a bilayer of GaSe-type In2SSe (S-In-In-Se from the bottom) on GaSe-type In2SSe (Se-In-In-S from the bottom) sliding from AbbA BaaB to AbbA CbbC stacking, sites lettered from the bottom, anions in capitals by optB86b-vdW (remark: not checked against measurements; sensitive to the choice of valence shells) -> interlayer binding energy (in AbbA CbbC stacking) 19.11 meV/Å², barrier to slide out of AbbA CbbC stacking 24.27 meV per unit cell, sliding barrier per area (out of AbbA CbbC stacking) 1.801 meV/Å², ΔE_s per unit cell, starting from AbbA BaaB stacking 20.35 meV per unit cell, peak interlayer shear stress (out of AbbA CbbC stacking) 410 MPa